Formula	Space group	Theory	E_exf (unrelaxed layer) [meV/Å^2]	Bulk layer spacing d [Å]	Shortest interlayer contact [Å]
SnIn₂Se₃	P2₁/m	r2SCAN+rVV10	33.5	6.51	3.43
IrAg₆Cl₁₂	R-3	r2SCAN+rVV10	23.0	3.95	3.03
vanadium(V) oxyfluoride	P1	r2SCAN+rVV10	21.4	3.92	2.77
V₂TaTe₆	C2/m	r2SCAN+rVV10	26.7	6.57	3.69
C₃H₅N₂NaO₄S	P2₁/c	r2SCAN+rVV10	58.9	9.20	1.76
CaSb₂F₈	C2/m	r2SCAN+rVV10	27.7	4.93	2.83
HfNb2Te6	C2/m	r2SCAN+rVV10	25.6	6.70	3.66
BiTl₄F₇	C2/m	r2SCAN+rVV10	42.3	5.85	2.81